Within r2SCAN, the (001) surface of ferrite (Fe) (7.1 Å film) (remark: doubtful: it includes the strain energy of another functional's geometry) is found to have a surface energy per unit area of 2.36 J m-2. In the lab, Fe (bcc, Im-3m) shows a mean surface energy of 2.1 J/m².
The (100) surface of Sc5InN6 in C2/m (4.8 Å film) was studied in PBE (remark: doubtful: it includes the strain energy of another functional's geometry), where its surface energy per unit area equals 3.07 J m-2.
a NaMoSO(11-20) slab in R3m (4.6 Å film) was studied in PBEsol (remark: doubtful: the cells may differ in a second way, such as a distortion that only some of them made, so their differences needn't come from the stated change), where its surface energy per unit area equals 0.53 J m-2.
Within PBE+D3, a Cd2HgSSe2(100) slab in Imm2 (6.4 Å film) (remark: doubtful: it includes the strain energy of another functional's geometry) is found to have a surface energy per unit area of 0.47 J m-2.
Within LDA, a Bi2O2Se(101) slab in I4/mmm (11.2 Å film) (remark: doubtful: it includes the strain energy of another functional's geometry) is found to have a surface energy per unit area of 0.61 J m-2.
Within PET-OMat-S (machine-learned potential), a FeNiB2(100) slab in Pmn21 (4.6 Å film) is found to have a surface energy per unit area of 2.79 J m-2.
an InSe(010) slab in Pnnm (22.2 Å film) was studied in PW91 (remark: doubtful: it includes the strain energy of another functional's geometry), where its surface energy per unit area equals 0.60 J m-2.
a PbCdSSe(11-20) slab in P3m1 (8.1 Å film) was studied in r²SCAN+rVV10 (remark: doubtful: it includes the strain energy of another functional's geometry), where its surface energy per unit area equals 0.49 J m-2.
a matlockite-type PbFBr(100) slab (10.4 Å film) was studied in rev-vdW-DF2 (remark: doubtful: it includes the strain energy of another functional's geometry), where its surface energy per unit area equals 0.43 J m-2.
Within PBE, a NiMn(10-10) slab in R-3m (4.9 Å film) (remark: doubtful: it includes the strain energy of another functional's geometry) is found to have a surface energy per unit area of 3.11 J m-2.
The (100) surface of TiSnO4 in I-4m2 (3.8 Å film) was studied in r2SCAN (remark: doubtful: it includes the strain energy of another functional's geometry), where its surface energy per unit area equals 0.81 J m-2.
Within LDA, the (010) surface of FePdNi in Imm2 (3.5 Å film) (remark: doubtful: it includes the strain energy of another functional's geometry) is found to have a surface energy per unit area of 2.60 J m-2.
Within PBEsol, the (100) surface of Pd2PtCo3O6 in C2/m (4.9 Å film) is found to have a surface energy per unit area of 1.84 J m-2.
Within LDA, a Heusler NbNi2Al(110) slab (4.2 Å film) (remark: doubtful: it includes the strain energy of another functional's geometry) is found to have a surface energy per unit area of 2.45 J m-2.
Within PBE, an Al2CO(11-20) slab in R3m (4.8 Å film) (remark: doubtful: it includes the strain energy of another functional's geometry) is found to have a surface energy per unit area of 1.47 J m-2.
Within PBEsol, a Heusler VMn2Al(110) slab (4.1 Å film) (remark: doubtful) is found to have a surface energy per unit area of 2.61 J m-2.
Within MACE-MPA-0 (machine-learned potential), a SiO2(100) slab in Pna21 (10.3 Å film) is found to have a surface energy per unit area of 1.81 J m-2. As measured, SiO2 (amorphous, fused silica) has a mean surface energy of 0.3 J/m² (approximate, solid-vapour).
a GaSnTe2(110) slab in P4/mmm (15.2 Å film) was studied in PET-MAD-S 1.6 (machine-learned potential), where its surface energy per unit area equals 0.23 J m-2.
Within CHGNet 0.3.0 (machine-learned potential), a Rh3Te4(001) slab in C2/m (11.8 Å film) is found to have a surface energy per unit area of 0.49 J m-2.
Within LDA, an IrPt4(001) slab in I4/m (3.9 Å film) (remark: doubtful: it includes the strain energy of another functional's geometry) is found to have a surface energy per unit area of 2.85 J m-2.
an InAlPAs(11-20) slab in P3m1 (4.1 Å film) was studied in PET-OMat-S (machine-learned potential), where its surface energy per unit area equals 0.43 J m-2.
Within PBEsol, an YRu2Si2(100) slab in I4/mmm (4.1 Å film) is found to have a surface energy per unit area of 2.41 J m-2.
a GaAs(110) slab (10.1 Å film) was studied in PBE+D3(BJ), where its surface energy per unit area equals 0.83 J m-2. In experiments on the (110) surface of GaAs (F-43m), the surface energy is 0.87 J/m² ((110) face, fracture energy, fracture experiments).
The (110) surface of B2 ScAl in Pm-3m (11.8 Å film) was studied in WC (remark: doubtful: it includes the strain energy of another functional's geometry), where its surface energy per unit area equals 1.44 J m-2.